Computed values

When RbKAuAs [P21/m] is calculated with DFT (r2SCAN), the formation energy from the elements is -0.6 eV/atom. When ordered Sr1.75Ca0.25N [R3m] is calculated with DFT (r2SCAN), the formation energy from the elements is -0.7 eV/atom. We ran DFT-PBEsol on ordered MgZr0.5Ti0.5O3 [C2/m] and found that its formation energy from the elements is -3.0 eV/atom. We ran r²SCAN+D3(BJ) on Li2TeI4Br2 [C2] and found that its formation energy from the elements is -1.0 eV/atom. When InGa5P3Sb3 [P3m1] is calculated with PBEsol+D3(BJ) (remark: doubtful: it includes the strain energy of another functional's geometry), the formation energy from the elements is -0.1 eV/atom. In experiments on W2C (P-3m1), the formation enthalpy is -26.4 kJ/mol (298 K). When W2C [R-3m] is calculated with DFT (LDA), the formation energy from the elements is 0.0 eV/atom. When Cs2SrF4 [I4/mmm] is calculated with DFT-PBEsol, the formation energy from the elements is -3.2 eV/atom. We ran DFT (r2SCAN) on BaMg2O3 [Immm] and found that its formation energy from the elements is -2.9 eV/atom. When ordered CaInI1.5Cl1.5 [Cm] is calculated with vdW-DF-cx, the formation energy from the elements is -1.8 eV/atom. When Co3Ga2Ge [Cmmm] is calculated with vdW-DF2, the formation energy from the elements is 0.0 eV/atom. We ran SCAN on Mo6GaGe [Pm-3] and found that its formation energy from the elements is -0.2 eV/atom. We ran hybrid DFT (HSE06) on ordered Sr0.75Ca0.25RuP [I4mm] and found that its formation energy from the elements is -1.0 eV/atom.